Calculated properties

- YbPtGaAl [Pnma], (001) surface: r2SCAN meta-GGA ΔE_ads of undissociated H₂ at the r²SCAN level -0.13 eV
- KBaPtBi [Ama2]: HSEsol magnetic moment per atom 0.00 μ_B/atom
- Rh₃Ir₃GeAs₃ [P6̄m2]: r2SCAN meta-GGA magnetic moment per atom 0.00 μ_B/atom
- CsZnP [P6₃/mmc]: HSE06 hybrid DFT calculated bandgap energy 1.11 eV
- ordered Ge₀.₅Si₀.₅ [R3̄m]: HSE06 hybrid DFT calculated bandgap energy 0.94 eV; vs measured: Ge0.5Si0.5 (alloy, amorphous): optical gap 1.45 eV (film, hydrogenated a-Si,Ge:H, about 50 at.% Ge, glow discharge, Tauc plot)
- K₃Sr₂NbO₆ [Fddd], neutral niobium-site vacancy (V_Nb), Nb-rich: r2SCAN meta-GGA defect formation enthalpy ΔH_f 16.49 eV
- Ni4Al3Si [P21], (100) surface: BEEF-vdW, on RPBE's structures OH adsorption energy (BEEF-vdW) -1.03 eV, E_ads(Cl) from BEEF-vdW -1.51 eV, chlorine adsorption energy minus OH adsorption energy calculated with the BEEF-vdW functional -0.48 eV
- CdBeO₂ [I4̄2d]: r2SCAN meta-GGA magnetic moment per atom 0.00 μ_B/atom
- TlBO3 [Pnma]: r2SCAN+rVV10 mean atomic volume 11.7 Å³ per atom
- BiRh₂Te₃ [Pm]: r2SCAN meta-GGA calculated density 9.07 g/cc, formation energy with respect to competing phases 11 meV atom⁻¹, atomization energy per atom 3.76 eV/atom, DOS at the Fermi level 0.47 per eV per atom
- SrMgO2 [Pnma], (101) surface: r2SCAN meta-GGA surface energy per unit area 1.15 J m⁻²
- YAl3Te6 [P-31c]: G0W0 with spin-orbit coupling calculated bandgap energy 2.84 eV
- K3CuO2 [P41212]: r2SCAN meta-GGA calculated smallest direct band-gap energy E_g,dir 2.10 eV
- cubic zirconium tungstate [P2₁3]: r2SCAN meta-GGA modulus of rigidity (G) 32 GPa, Young's modulus of elasticity 88 GPa
- Lu2HfSnS6 [R3]: r2SCAN+rVV10 incompressibility 75 GPa
- Ti₂TaMnCo₄ [P4/mmm], (112) facet: r2SCAN meta-GGA surface energy per unit area 2.45 J m⁻²
- copper orthoborate (Cu₃(BO₃)₂) [P1̄], (100) facet: r2SCAN+U+rVV10 surface energy per unit area 0.60 J m⁻²
- Ca₂CdO₃ [C2/c]: r2SCAN meta-GGA calculated density 4.94 g/cc, formation energy with respect to competing phases -1 meV atom⁻¹, atomization energy per atom 4.87 eV/atom
- LaPaO₄ [I4₁/amd]: DFT (PBEsol) calculated bandgap energy 2.99 eV
- RbLiO [Cmce], (100) facet: r2SCAN meta-GGA ionization potential (semilocal DFT) 1.60 eV, semilocal EA -1.47 eV
- Li15MnPO7 [P1]: HSE06 hybrid DFT calculated smallest direct band-gap energy E_g,dir 2.96 eV
- Nb2B3Sb [Cmcm]: r2SCAN+rVV10 formation energy per atom -0.61 eV/atom
- CdZnMn2Te4 [I-42m]: r2SCAN+rVV10 modulus of rigidity (G) 15 GPa, Young's modulus of elasticity 40 GPa
- ordered Hg₀.₁₂₅Cd₀.₈₇₅Te [F4̄3m], (110) facet: RPBE (remark: relaxed again to a volume 10% larger than its try's) E_ad of H using RPBE 1.19 eV